Calculated properties

| Formula | Symmetry | Theory | Width of the hyperbolic region [eV] | Mean imaginary part of the interband dielectric function from 800 to 2500 nm |
|---|---|---|---|---|
| Y2Ir4Ga3Sn intermetallic | P-4m2, #115 | r2SCAN | 0.00 | 33 |
| Ca2Ag3Ga4Sn | P-4m2 | r2SCAN | 0.00 | 33 |
| yttrium sulfide Y4S3 | C2/m, #12 | r2SCAN | 0.00 | 31 |
| Nb8Mo intermetallic | I4/mmm, #139 | r2SCAN | 0.00 | 22 |
| ScIrGa4 | Cmcm | r2SCAN | 0.00 | 39 |
| CaIn8 | I4/mmm | r2SCAN | 0.00 | 101 |
| Nb6VCr | I4/mmm | r2SCAN | 0.00 | 66 |
| strontium calcium nickel boride Sr2CaNi7B2 | R-3m, #166 | r2SCAN | 0.00 | 43 |
| Nb4W3Mo4 intermetallic | C2/m, #12 | r2SCAN | 0.00 | 39 |
| zirconium selenide Zr2Se | C2/m, #12 | r2SCAN | 0.00 | 27 |
| Y3Ir2Zn | P4/mmm | r2SCAN | 0.25 | 30 |
| Ca2Au2Al3 intermetallic | C2/m, #12 | r2SCAN | 0.00 | 31 |
| lanthanum bismuth oxide La2BiO2 | I4/mmm, #139 | r2SCAN | 1.66 | 0.27 |
| calcium nickel germanide CaNiGe | C2/m, #12 | r2SCAN | 0.00 | 27 |
| Mg5Pd2In5 intermetallic | C2/m, #12 | r2SCAN | 0.00 | 53 |
| Y8SnAs3Te4 | R-3m | r²SCAN+rVV10 | 0.00 | 3.2 |
| InSn4 intermetallic | Cmmm, #65 | r2SCAN | 0.00 | 56 |
| MnCuAl intermetallic | P4/nmm, #129 | r2SCAN | 0.00 | 35 |
| Co2NiZn intermetallic | P4mm, #99 | r2SCAN | 0.00 | 68 |
| La5Ag4Au intermetallic | P4/mmm, #123 | r2SCAN | 0.00 | 22 |
| Mg3Ga8Al3 intermetallic | Immm, #71 | r2SCAN | 0.00 | 72 |
| Nb6VSn intermetallic | Cmmm, #65 | r2SCAN | 0.00 | 60 |
| La2SbTe | Pmmn | r²SCAN+rVV10 | 0.00 | 0.73 |
| BaSr2 intermetallic | R-3m, #166 | r2SCAN | 0.00 | 22 |